DFT results

r2SCAN predicts that ScPtGaSi [C2/m] has an unscreened Drude plasma energy of 3.69 eV, a lowest principal unscreened plasma frequency of 3.46 eV, a lowest plasmon energy of 17.01 eV, a percentage of solar radiation absorbed by an opaque slab of 47 %, a visible transmittance T_vis at a film thickness of 10 nm of 21 % and a width of the hyperbolic frequency range of 0.00 eV.

r2SCAN+rVV10 gives Rb4PdP2S8 [P-1] a centroid of the occupied S 3p PDOS (E_VBM = 0) of -2.28 eV.

r2SCAN+rVV10 gives CsAgPSe3 [P21/c] a C11 of 44.2 GPa, a C12 of 9.5 GPa, a C13 of 14.6 GPa, a C22 of 30.3 GPa, a C23 of 16.2 GPa and a C33 of 22.8 GPa.

r2SCAN gives Sc8Ge3SiTe4 [R-3m] an unscreened Drude plasma energy of 2.18 eV, a lowest principal unscreened plasma frequency of 2.09 eV, a lowest plasmon energy of 16.31 eV, a percentage of solar radiation absorbed by an opaque slab of 56 %, a visible transmittance T_vis at a film thickness of 10 nm of 35 % and a width of the hyperbolic frequency range of 0.00 eV.

r2SCAN gives MnPdAuAl [F-43m] a net magnetization of 1.07 μB per atom.

r2SCAN gives NaAg4F5 [I4/m] a band gap pressure coefficient of -15.5 meV/GPa, a computed dE_g/d ln V of 0.99 eV, a computed direct-gap volume deformation potential aV of 1.77 eV and a bulk modulus (K) of 63.5 GPa.

r2SCAN predicts that Rh5CuAl6 [Immm] has a ΔEf of -0.99 eV/atom.

r2SCAN predicts that Cs2CeO3 [Cmc21] has an energy spacing of the two uppermost valence bands of 0.00 eV.

r2SCAN predicts that TiMo5Ga2 [P-4m2] (remark: metallic, and in good metals electrons carry most of the heat) has a bulk modulus divided by modulus of rigidity of 2.02, a longitudinal sound velocity of 6.35 km s⁻¹, a transverse speed of sound of 3.47 km s⁻¹, an average speed of sound of 3.87 km s⁻¹, a Debye temperature of 465 K and a minimum lattice thermal conductivity κ_min of 1.2 W/(m K).

r2SCAN+rVV10 predicts that KBa4Sb3O [I4/mcm] has a formation energy relative to the convex hull of 0.0 meV/atom, a cohesive energy of the solid of 3.92 eV/atom, a crystal density of 4.98 g/cm³ and an E_form (SOC) of -1.584 eV/atom.

r2SCAN+rVV10 shifted to the HSE06 gap gives Tl2Cd(CO3)2 [R-3m] a RI (long-wavelength limit) of 1.94, a high-frequency dielectric constant of 3.78, a refractive index at 589 nm of 1.99, a Δn(λ → ∞) of 0.202, a birefringence at 589 nm of 0.220 and a Vd of 29.

r2SCAN+U gives LaMgCrSnO6 [Pc] an elastic shear modulus of 87.7 GPa, a Young's modulus of 226 GPa, a Poisson coefficient of 0.29, a crystal density of 6.13 g/cm³, a bulk modulus (K) of 179 GPa and a universal anisotropy of 0.03.